Simulation summary

[HSE06 on r²SCAN geometries] InGaZnO4 in a low-density amorphous state at 5.53 g/cm³, O atom (bonded to 2 In, 1 Ga and 1 Zn; 2.38 Å from the defect) at an O vacancy (charge +2; the missing O was bonded to 2 In and 1 Ga; nearest metals In at 2.1 Å, In at 2.5 Å, Ga at 2.6 Å, Ga at 3.2 Å and Zn at 3.6 Å) (remark: such values missed their lab check; a learned potential made the glass; includes a lasting rearrangement of the glass): electric quadrupole coupling constant C_Q of the O-17 nucleus = -0.87 MHz
[ωB97M-V//ωB97X-D3(BJ)] gaseous SiCl2(SMe2), name: dichloro(dimethyl sulfide)silicon: cation relaxation energy (E_relaxed − E_neutral geometry) = -0.69 eV
[r²SCAN] amorphous In-Ga-Zn-O (In:Ga:Zn = 3:1:1), 14 Zn atoms, pristine structure from quench run 1 (remark: such values missed their lab check; a learned potential made the glass): mean abs(C_Q) of Zn-67 over all sites = 22.6 MHz, average magnitude of C_Q(⁶⁷Zn) for the 10 Zn atoms bonded to 4 O = 20.4 MHz, average magnitude of C_Q(⁶⁷Zn) for the 3 Zn atoms bonded to 5 O = 22.3 MHz
[harmonic transition-state theory on r²SCAN+rVV10//rev-vdW-DF2] nitrogen loss from adsorbed HCN (HCN* → CH* + N*) on the Si/Ti-terminated C54-TiSi2(131) slab with bulk axes a < b < c (remark: the same calculation in rev-vdW-DF2 missed its lab check on barriers): log10(k_rev/s⁻¹) at 300 °C, per site at unit coverages = -3.6, log10 γ at 300 °C, γ = reaction probability per gas-surface collision = 0.0
[r²SCAN] MoP (No. 187), freestanding (0001) thin film (t = 1.11 nm), 7-atomic-layer slab, Mo termination on both surfaces, 300 K, current ∥ [11-20] (remark: not checked against measurements): conductance per unit width in the ballistic limit = 8.11 G₀/nm, Sharvin conductance per unit cross section GSh/A = 0.565 ×10¹⁵ S/m², Sharvin conductance per unit area relative to the bulk value = 0.942, conductivity ratio σ/σ_bulk assuming equal, constant relaxation times = 0.475
[r²SCAN] amorphous In2O3, H atom (of a hydroxyl; nearest O at 0.989 and 1.69 Å; its O has In at 2.20 Å (which has 6 O), In at 2.21 Å (5 O), In at 2.36 Å (5 O)) at interstitial H (charge -1; as a hydroxyl; nearest metals In at 2.2 Å, In at 2.4 Å, In at 2.5 Å, In at 3.0 Å and In at 3.4 Å) (remark: such values missed their lab check, which had only other elements; a learned potential made the glass; it may ionize in a larger cell; metals trap two of the electrons, and in HSE06 such forms are almost never as stable as charge +1): ²H quadrupole coupling C_Q (eQV_zz/h) = 0.222 MHz, electric field gradient asymmetry parameter = 0.06
[a collision-limit estimate on r²SCAN-D4//PBE0-D3(BJ)] gas-phase reaction LiCp → Li + Cp (remark: not checked against measurements): upper bound on log10(k∞/s⁻¹) at 200 °C = -19.8, upper bound on log10(k∞/s⁻¹) at 300 °C = -13.2, upper bound on log10(k∞/s⁻¹) at 400 °C = -8.6
[CCSD(T)//ωB97X-D3(BJ)] reaction In(NH2)(g) → In(g) + NH2(g) (remark: not checked against measurements): bond dissociation energy at 0 K = 3.06 eV
[r²SCAN+rVV10] Pca2₁ HfO2 with 3.12% Ca on cation sites, compensated by vacancies on 1.56% of O sites, (111) film, biaxial strain ε = -2%, one quasi-random cation arrangement in a Hf31CaO63 cell: ⟨Z*⟩ of Ca = 2.57 e, ⟨Z*⟩ of Hf = 5.17 e, ⟨Z*⟩ of O = -2.59 e
[r²SCAN] Ge (No. 227), pure shear stress on the (001) plane in the [110] direction: shear-induced dilatation at 21% shear strain = 1.2 %, shear-induced dilatation at 24.5% shear strain = 1.2 %, shear-induced dilatation at 26.8% shear strain = 1.1 %, shear-induced dilatation at 28% shear strain = 1.0 %, shear-induced dilatation at 29.8% shear strain = 0.8 %, shear-induced dilatation at 31.5% shear strain = 0.5 %
[HSE06 on r²SCAN geometries] GaP (No. 216), (111) intrinsic stacking fault, 3% tensile strain normal to the plane, including the work done against the constant normal stress, periodic repeat of 45 Å (remark: not checked against measurements): computed decrease in band gap = 0.026 eV, valence-band offset relative to the perfect crystal (positive when the edge is higher) = 0.021 eV, ΔEc relative to the perfect crystal (positive = higher in energy) = -0.005 eV, computed reference band gap, defect-free bulk = 2.198 eV
[r²SCAN ΔSCF on r²SCAN+rVV10 geometries] hydroxylated m-HfO2(-111) with terminal and bridging OH coverages of 2.3 and 2.3 nm⁻², C atom (bonded to H and 2 N; C-N 1.33 to 1.34 Å) of intact adsorbed 1,2,4-triazole, at a coverage of 0.76/nm² (remark: not checked against measurements): core-level C 1s binding-energy shift (relative to C bonded to H and 2 N in gaseous triazole, 1.32 and 1.36 Å from its heavy neighbours) = -0.48 eV, initial-state part of the C 1s shift (relative to C bonded to H and 2 N in gaseous triazole, 1.32 and 1.36 Å from its heavy neighbours) = 0.87 eV, final-state (screening) part of the C 1s shift (relative to C bonded to H and 2 N in gaseous triazole, 1.32 and 1.36 Å from its heavy neighbours) = -1.35 eV